First-principles data

compound; case; method; remark; result
(-111)-oriented monoclinic ZrO2 after surface hydroxylation (4.5 × 10¹⁴ OH/cm² in bridging sites); "C atom (bonded to H and 2 C; one of 5 alike) of intact adsorbed benzaldehyde, coverage 0.75 × 10¹⁴ cm⁻²"; HSE06 ΔSCF on r2SCAN+rVV10 geometries; "not checked against measurements; a bond of the surface opens"; core-level C 1s binding-energy shift (relative to C bonded to H and 2 C in gaseous benzaldehyde, a mean over 5 such atoms) -1.19 eV
bare (100)-oriented silicon surface with asymmetric dimers in a primitive (2×2) pattern; "C atom (bonded to 2 H, N and C; C-N 1.50 Å, C-C 1.52 Å; one of 2 alike) of intact adsorbed Hf(NEtMe)4, coverage 0.42 × 10¹⁴ cm⁻²"; PBEsol ΔSCF on r2SCAN+rVV10 geometries; not checked against measurements; core-level C 1s binding-energy shift (relative to C bonded to 2 H, N and C in gaseous Hf(NEtMe)4) -0.03 eV
amorphous Si3N4 with 4.3 NH2 and 4.3 NH per nm²; "C atom (in C11H20O2; bonded to H and 2 C) of reacted 2,2,6,6-tetramethyl-3,5-heptanedione (enol) (inserted into a surface Si-N bond), coverage 0.43 per nm²"; PBEsol ΔSCF on r2SCAN+rVV10 geometries; "not checked against measurements; one small patch, and a learned potential made the glass; the surface is metastable, as it has a lower form; other products may be lower"; core-level C 1s binding-energy shift (relative to C bonded to H and 2 C in gaseous Hthd) -1.75 eV
Mo(110) (clean surface); C atom (bonded to 2 H, N and C, and to Mo of the surface) of intact adsorbed Hf(NEt2)4, coverage 0.65 × 10¹⁴ cm⁻²; RPBE ΔSCF on r2SCAN+rVV10 geometries; not checked against measurements; core-level C 1s binding-energy shift (relative to C bonded to 2 H, N and C in gaseous Hf(NEt2)4, a mean over 8 such atoms, after adding the adsorbate-free surface's work function) -0.63 eV
adsorbate-free 4H-SiC(11-20) surface; C atom (bonded to 3 H and C) of intact adsorbed EtOH, coverage 0.93 × 10¹⁴ cm⁻²; r2SCAN ΔSCF on r2SCAN+rVV10 geometries; "not checked against measurements; at best metastable, as a reacted form is lower"; "core-level C 1s binding-energy shift (relative to C bonded to 3 H and C in gaseous EtOH) 0.20 eV; initial-state part of the C 1s shift (relative to C bonded to 3 H and C in gaseous EtOH) 1.52 eV; final-state (screening) part of the C 1s shift (relative to C bonded to 3 H and C in gaseous EtOH) -1.32 eV"
(-111)-oriented monoclinic HfO2 after surface hydroxylation (2.3 × 10¹⁴ terminal and 2.3 × 10¹⁴ bridging OH groups/cm²); "C atom (in C7H11NZr; bonded to H, 2 C and Zr; one of 5 alike) of the adsorbed product of the step O-H* + O-Zr(C5H5)(NMe2)2* → (O)2Zr(C5H5)(NMe2)* + HNMe2 (earlier: ZrCp(NMe2)3 binds at O-H and loses NMe2 as HNMe2), coverage 0.76 × 10¹⁴ cm⁻²"; r2SCAN ΔSCF on r2SCAN+rVV10 geometries; "not checked against measurements; the product may have lower forms"; "core-level C 1s binding-energy shift (relative to C bonded to H, 2 C and Zr in gaseous ZrCp(NMe2)3) -0.45 eV; initial-state part of the C 1s shift (relative to C bonded to H, 2 C and Zr in gaseous ZrCp(NMe2)3) 0.42 eV; final-state (screening) part of the C 1s shift (relative to C bonded to H, 2 C and Zr in gaseous ZrCp(NMe2)3) -0.87 eV"
SiO2 layer on the 4H-SiC(11-20) surface; "C atom (bonded to 4 Si at 1.85 to 1.94 Å; 3.1 Å from the defect's centre; 3.8 Å into the 4H-SiC from the interface) at a C vacancy (charge +2; 6.9 Å into the 4H-SiC from the interface) in a stack"; r2SCAN ΔSCF on HSE06 geometries; "atoms' shifts narrowly missed their lab check; one small model of the interface"; core-level C 1s binding-energy shift (relative to the mean line inside the 4H-SiC without the defect) 1.01 eV
clean (0001)-oriented α-Al2O3 surface; "C atom (bonded to 3 H and B; C-B 1.61 Å) of intact adsorbed BMe3, coverage 0.73 × 10¹⁴ cm⁻²"; HSE06 ΔSCF on r2SCAN+rVV10 geometries; not checked against measurements; core-level C 1s binding-energy shift (relative to C bonded to 3 H and B in gaseous BMe3) -0.69 eV